C diffusion within the Σ5 symmetric tilt grain boundary with (310) boundary plane and [001] tilt axis in fcc Au
functional: RPBE
remark: the same calculation in r2SCAN missed its lab check
C_i migration barrier, [001] direction: 0.56 eV
C_i migration barrier, [1-30] direction: 0.63 eV

carbon interfacial diffusion at the coincidence-lattice interface of Cu(111) against Al-terminated Al<sub>2</sub>O<sub>3</sub>(0001) in its α phase, 13:4 supercell match, relative rotation 13.9°, with the strain (-4.2% and -4.2%) applied to Al<sub>2</sub>O<sub>3</sub>
functional: PBEsol
remark: the same calculation in r2SCAN missed its lab check; an idealized interface; the cell's two interfaces act on each other across the thin layer
C_i migration barrier, [-101] direction: 0.64 eV
C_i migration barrier, [1-21] direction: 0.64 eV

C diffusion along the coincidence interface of Mo(110) with Si-terminated 3C-SiC(111), 6:5 supercell match, relative rotation 19.5°, with the strain (2.3% and 0.2%) applied to SiC
functional: r²SCAN
remark: this method missed its lab check; an idealized interface
C_i migration barrier, [-111] direction: 1.21 eV
C_i migration barrier, [1-12] direction: 1.71 eV

C diffusion along the coincidence interface of Ir(111) with Ti-terminated TiN(111), matched at 16:13 surface cells, rotated by 13.9°, TiN strained by 0.8% and 0.8%
functional: PBEsol
remark: the same calculation in r2SCAN missed its lab check; an idealized interface
C_i migration barrier, [-101] direction: 2.71 eV
C_i migration barrier, [1-21] direction: 2.71 eV